Calculated properties

Sr4CoAg3 [R-3m]; r²SCAN (remark: not the ground state); volume: 29.2 Å³ per atom
Os1 Tl2 [Fddd]; PET-OMAD-S (machine-learned potential) (remark: doubtful); shear modulus (Hill average): 25.06 GPa; Young's modulus (Hill average): 67.82 GPa; Poisson's ratio (Hill average): 0.353; longitudinal speed of sound in a polycrystal: 2.795 km/s; transverse speed of sound in a polycrystal: 1.331 km/s; elastic Debye temperature: 155.8 K
F8 Nb1 Sc1 [Amm2]; rev-vdW-DF2; formation energy: -3.47 eV per atom
Mn4NbGa3 [I4/mmm]; PET-OMat-S (machine-learned potential); formation energy: -0.14 eV per atom